| compound | case | method | remark | result |
|---|---|---|---|---|
| amorphous InGaZnO4 (cooled at 3 K/ps) | Zn atom (with a share of the trapped electrons; neighbours O at 1.98, 2.06 and 2.13 Å; nearest metal Ga at 2.44 Å; 1.72 Å from the defect) at an O vacancy holding one H (charge -1; as H on metal; the missing O was bonded to 2 Ga and 2 Zn; nearest metals Ga at 1.6 Å, Zn at 1.7 Å, Zn at 2.0 Å, Ga at 2.5 Å and Zn at 3.4 Å) | r2SCAN ΔSCF | not checked against measurements; a learned potential made the glass; it may ionize in a larger cell; metals trap two of the electrons, and in HSE06 such forms are almost never as stable as charge +1; without the cell's charged background, about 0.2 eV higher per unit of positive charge | Zn 2p BE shift vs. mean Zn BE of the defect-free film -0.10 eV |
| amorphous In-Ga-Zn oxide (In:Ga:Zn = 5:1:3) | O atom (bonded to 2 In and 2 Zn; 2.80 Å from the defect) at an O vacancy (charge 0; the missing O was bonded to 2 In, 1 Ga and 1 Zn; nearest metals In at 1.7 Å, In at 1.9 Å, Zn at 2.6 Å, Ga at 3.2 Å and Ga at 3.3 Å) | LAK on r2SCAN geometries | such values missed their lab check; a learned potential made the glass | ¹⁷O quadrupolar coupling constant C_Q 2.74 MHz |
| amorphous In-Ga-Zn-O (In:Ga:Zn = 5:1:6) | Ga atom (bonded to 4 O; 3.82 Å from the defect) at interstitial H (charge -1; as H on metal; nearest metals Zn at 1.6 Å, Zn at 1.9 Å, In at 2.0 Å, Zn at 2.2 Å and In at 3.4 Å) | r²SCAN | such values missed their lab check; a learned potential made the glass; usually not the lowest form at this charge | quadrupole interaction constant C_Q of the ⁷¹Ga nucleus -6.5 MHz; electric field gradient asymmetry parameter 0.77 |
| intermediate minimum on the potential energy surface for the gas-phase ligand exchange HfF4 + BCl3 → HfClF3 + BCl2F | singlet, with both the reactant and the product bonds | ωB97X-D3(BJ) | - | B-F bond distance (bond that forms during the reaction) 1.44 Å; bond order (Mayer) of the B–F bond formed on going from reactants to products 0.89 |
| zinc-blende SiGe | O–vacancy complex (O(i)–V(Ge)), an ordered alloy, charge 0, C2v symmetry, local vibrational mode: the highest of 5, an asymmetric Si-O-Si stretch | RPBE at r2SCAN's lattice | - | vibrational wavenumber in the harmonic approximation using a cell with 64 sites and a single k point 790 cm⁻¹ |
| diamond cubic Si | Te–B complex (TeSi–BSi), charge 0, spin 1/2, about Cs symmetry, nucleus: Si with 4 Si at 2.36 Å, 8.13 Å from the atom with the most spin | HSE06 | the cell is far too small for this state; sensitive to the k-mesh | Voronoi atomic spin population ρ 0.005 electrons; atomic s spin population ρs (PAW sphere) 0.002 electrons; integrated p spin density inside the atomic PAW sphere 0.001 electrons |
| B on Ta's site in amorphous Cu50Ta50 | mean over sites | r²SCAN | not checked against measurements; a learned potential made the glass; other atoms move most in some hops; some hops don't start from their lowest state; only 1 site gave a value; sites were chosen for an easy hop of the host's atom | hopping barrier to a neighbouring vacant Ta site 0.53 eV |
| O on N's site with added H near the interface of Si3N4 on the polar faces of GaN | 1.4 Å into the GaN from interface 1, the Ga face, (0001), of GaN against Si3N4 | TASK | one site in one model; its depth differs with its charge; the same calculation in HSE06 missed its lab check | thermodynamic charge transition level ε(+2/0) referenced to the GaN valence band maximum 2.19 eV |
| polar o-phase (Pca21) ZrO2 (111) layer between two grounded V (111) contacts | 6 cation layers thick, bcc V strained to match the film, single domain with abrupt interfaces, polarization relative to cubic fluorite | r2SCAN+rVV10 | not checked against measurements | bulk value of the average out-of-plane cation–anion polar shift 0.17 Å |
| hydroxylated α-Al2O3(0001) with 15.3 bridging OH per nm² | reaction O-AlMeCl* + N2O → O-AlCl(OMe)* + N2 (oxidant's insertion; following O-H* + AlMe2Cl → O-AlMeCl* + CH4; the grafted Al is bonded to one O and two OH of the surface), cell area 1.37 nm² | r2SCAN+rVV10 | - | d_Al–O (newly formed bond, final state) 1.78 Å; d_C–O (newly formed bond, final state) 1.41 Å |
| single Ca atom on Te-deficient freestanding monolayer 1H-MoTe2, one Te atom removed from the top surface | - | HSE06+rVV10 on r2SCAN+rVV10 geometries | not checked against measurements; assumes that the spin changes freely | Ea for penetration of the sheet from above, from the landing site 3.78 eV; permeation barrier through the sheet from the lower side, relative to the adsorption site where the atom lands 1.91 eV |
| N2 adsorbed on Mo(110) with an Cl precoverage of 8.9 nm⁻² | supercell area of 1.12 nm² | r2SCAN+rVV10//rev-vdW-DF2 | the same calculation in rev-vdW-DF2 missed its lab check on clean surfaces | E_ads (negative if bound) -0.13 eV |